Ti4NbO5 (C2/m) was studied in r²SCAN, where its net magnetization equals 0.00 μB per atom.
Within Boltzmann equation in PET-MAD, on a structure that the potential relaxed and DFT didn't, BiO2 (C2/c) (temperature: 300, grain: 50) is found to have a direction-averaged κ_L for 50 nm grains at 300 K from the phonon BTE with an MLIP of 2.88 W/(m·K).
Within HSE06, CsInSb4 (C2) is found to have a calculated direct gap E_g^dir of 1.55 eV.
Cu3TiTe3I (R3m) (temperature: 300, bands: hse06, carriers: electrons, doping: 19) was studied in AMSET without the carriers' screening of phonons (r2SCAN's bands fitted to HSE06's, with spin-orbit coupling), where its n-type Seebeck coefficient S (10¹⁹ cm⁻³, 300 K, AMSET) equals -478 μV/K, its AMSET-calculated power factor (PF) at 300 K, maximised over electron concentration equals 17.5 μW/(cm K²), its AMSET power factor at 300 K and optimal electron doping along the most favourable axis equals 19.0 μW/(cm K²), its best-to-worst-axis S²σ ratio at 300 K from AMSET, at the electron concentration that maximizes the best-axis S²σ equals 1.3 and its peak n-type ZT at 300 K with an assumed lattice thermal conductivity equals 0.44.
TiP2O7 (Pc) was studied in HSE06, where its calculated band gap equals 5.38 eV.
Within Boltzmann equation in PET-MAD, on a structure that the potential relaxed and DFT didn't, LiGaGe2N4 (I-4) (temperature: 300) is found to have a fractional contribution of the wave-like channel to κ_ph at T = 300 K from the BTE using a machine-learning potential (MLP) of 0.13 %, a four-phonon scattering rate normalized to the total rate for heat-carrying phonons at 300 K (BTE with MLP force constants) of 2.0 %, a mean free path above which phonons carry half of the heat at 300 K (Boltzmann transport, machine-learned potential) of 205.2 nm, a MLIP lattice thermal conductivity in the a direction at 300 K from the phonon BTE of 66.31 W/(m·K), a bb component of the lattice thermal conductivity tensor at 300 K (BTE with MLIP force constants) of 66.31 W/(m·K) and a κ_L,c(300 K) from MLIP + phonon BTE of 75.88 W/(m·K).
Within r²SCAN, CaGa2N2 (P-6m2) is found to have a net magnetization of 0.00 μB per atom.
the Ag2AuTaTe4(100) surface (P-42m) was studied in r2SCAN+rVV10, where its surface energy σ equals 0.41 J/m^2.
Within r2SCAN+rVV10, CdZnAsI (Pna2_1) is found to have a ρ_calc of 5.25 g cm⁻³, an energy above the convex hull of competing phases of 24 meV atom⁻¹ and a cohesive energy (E_coh) of 2.24 eV atom⁻¹.
Ti2AlC (R-3m) was studied in r²SCAN, where its net magnetization equals 0.00 μB per atom.
the Na4Tl4Al6Si6O24BrF(11-20) surface (R3) was studied in r²SCAN (remark: perhaps lowered by a distortion), where its surface energy σ equals 1.05 J/m^2.
Within Boltzmann equation in the hybrid HSE06, LuV(BO3)2 (R-3) (temperature: 300, grain: 50) is found to have a mean relative phonon linewidth at 300 K (BTE, HSE06) of 1.27 % and an off-diagonal fraction κ_OD/κ_L at 300 K from phonon Boltzmann transport at the HSE06 level of 2.70 %.
Mn2Ni8Ga4AlSi (R-3m) was studied in r²SCAN, where its ρ_calc equals 8.01 g cm⁻³, its energy above the convex hull of competing phases equals 54 meV atom⁻¹, its cohesive energy (E_coh) equals 4.37 eV atom⁻¹ and its Fermi-level density of states equals 0.44 per eV per atom.
Within r²SCAN, Fe5Co2Ni (I4/mmm) is found to have a cell volume per atom of 11.5 Å³/atom.
Within r²SCAN, Sc2Ti3Ni4CuSn4Sb (Imm2) is found to have a cell volume per atom of 18.0 Å³/atom.
MgAl2SiP4 (Pmn2_1) was studied in HSE06, where its calculated band gap equals 2.44 eV.
the ScHfAu4(112) surface (P4/mmm) was studied in r²SCAN, where its surface energy σ equals 1.61 J/m^2.
AcTa2O6 (P4/mmm) was studied in r2SCAN+rVV10, where its incompressibility equals 219 GPa.
MgZnTe2 (Pna2_1) was studied in HSE06, where its net magnetization equals 0.00 μB per atom.
ZnFeS2 (P-4m2) was studied in r²SCAN, where its cell volume per atom equals 19.4 Å³/atom.
Within r²SCAN, Cu6AlSi (Pmm2) is found to have an incompressibility of 158 GPa.
Zn2W3O8 (R-3m) was studied in r2SCAN+U, where its net magnetization equals 0.00 μB per atom.
MgCN2 (R-3m) was studied in r²SCAN, where its electronic part of the relative permittivity (ε_el) equals 3.21, its frequency of the lowest Γ-point optical mode equals 260 cm-1 and its highest Γ-point phonon frequency including LO–TO splitting equals 2284 cm-1.
Within r²SCAN, Tb2NiZnGe2H4 (P-6m2) is found to have a cell volume per atom of 12.2 Å³/atom.